First-principles data

We ran PBE on monoclinic LiAg₂ in P2/m (+1.5% [010] uniaxial strain) and found that its DOS within ~0.2 eV of EF is 0.256 states/eV per atom.

We ran LAK on cubic Ni₄N in P-43m (+2% biaxial strain parallel to (001), zero out-of-plane strain) and found that its DOS within ~0.2 eV of EF is 0.856 states/eV per atom.

When rhombohedral TiFe₃O₆ in R3 (-1% (0001) biaxial strain) is calculated with LDA, the DOS within ~0.2 eV of EF is 0.503 states/eV per atom, the degree of spin polarisation around EF is -63.97 %, the largest single-site spin moment (m_max) is 3.233 Bohr magnetons, the E_strain is 1.543 meV atom⁻¹ and the average in-plane stress (tensile positive) is -2.673 GPa.

We ran r²SCAN on Pd3Ag3Sn2 in Pm and found that its DOS within ~0.2 eV of EF is 0.411 states/eV per atom.

We ran PBE on tetragonal MgZr₂N₃Br in P4/mmm and found that its DOS within ~0.2 eV of EF is 0.176 states/eV per atom.

We ran PBE on cubic Al₃Sn in Pm-3n (remark: doubtful) and found that its DOS within ~0.2 eV of EF is 0.588 states/eV per atom.

When hexagonal CoAg in P-6m2 is calculated with WC, the DOS within ~0.2 eV of EF is 1.091 states/eV per atom, the avg. Fermi velocity vF is 3.130 10⁵ m/s, the degree of spin polarisation around EF is -72.04 % and the largest single-site spin moment (m_max) is 1.797 Bohr magnetons.

We ran PBE on tetragonal TaWSe₈ in P422 and found that its DOS within ~0.2 eV of EF is 0.330 states/eV per atom, its polycrystalline shear modulus in the Voigt-Reuss-Hill approximation is 24.88 GPa, its Young's modulus (Voigt–Reuss–Hill average) is 63.57 GPa, its C11 is 79.59 GPa, its C12 is 42.71 GPa and its C13 is 12.29 GPa.

We ran r²SCAN on hexagonal PdPtAu₂ in P-6m2 and found that its DOS within ~0.2 eV of EF is 0.506 states/eV per atom and its avg. Fermi velocity vF is 6.810 10⁵ m/s.

We ran LDA on trigonal CdMn₃S₄ in P-3m1 (at 1.5 gigapascals) and found that its DOS within ~0.2 eV of EF is 0.166 states/eV per atom, its degree of spin polarisation around EF is 19.65 % and its largest single-site spin moment (m_max) is 3.891 Bohr magnetons.

When trigonal SrGaAl₂Si in P-3m1 is calculated with RPBE, the DOS within ~0.2 eV of EF is 0.305 states/eV per atom.

We ran r²SCAN on tetragonal Ba₂RuTaO₆ in P4/mmm and found that its DOS within ~0.2 eV of EF is 0.199 states/eV per atom, its degree of spin polarisation around EF is -75.48 % and its largest single-site spin moment (m_max) is 0.856 Bohr magnetons.

We ran PBE on FePd6Au in P4/mmm and found that its DOS within ~0.2 eV of EF is 0.978 states/eV per atom, its degree of spin polarisation around EF is -33.50 % and its largest single-site spin moment (m_max) is 3.295 Bohr magnetons.

We ran RPBE+SOC on a sheet of NbSSe (-0.75% uniaxial strain in its plane, at right angles to a shortest lattice vector) and found that its DOS within ~0.2 eV of EF is 0.919 states/eV per atom.

We ran PBE on cubic PdSi in P2₁3 and found that its DOS within ~0.2 eV of EF is 0.330 states/eV per atom.

We ran LDA on MgAl2 in Fd-3m (+1.5% biaxial strain in the (001) plane) and found that its DOS within ~0.2 eV of EF is 0.355 states/eV per atom.